Calculated properties

In-Ga-Zn oxide (amorphous, 2:3:1 metal atomic ratio), undefected by r²SCAN with semicore states (remark: such values missed their lab check; a learned potential made the glass) => mean size of the quadrupole coupling C_Q of ¹⁷O (mean over 8 quenched samples) 4.16 MHz, mean size of the quadrupole coupling C_Q of ¹⁷O (lowest of 8 quenched samples) 3.93 MHz, mean size of the quadrupole coupling C_Q of ¹⁷O (highest of 8 quenched samples) 4.36 MHz, scatter (1σ) of the mean size of the quadrupole coupling C_Q of ¹⁷O (over 8 quenched samples) 0.15 MHz, mean size of the quadrupole coupling C_Q of ⁶⁷Zn (mean over 8 quenched samples) 22.3 MHz, mean size of the quadrupole coupling C_Q of ⁶⁷Zn (lowest of 8 quenched samples) 19.9 MHz
amorphous Ga-Zn-O with Ga:Zn = 1:5, 78 O atoms, undefected host, quenched structure no. 5 by r2SCAN (remark: such values missed their lab check; a learned potential made the glass) => mean size of the quadrupole coupling C_Q of ¹⁷O (over all) 3.09 MHz, mean size of the quadrupole coupling C_Q of ¹⁷O (over the 22 bonded to 3 metals) 4.47 MHz, mean size of the quadrupole coupling C_Q of ¹⁷O (over the 54 bonded to 4 metals) 2.54 MHz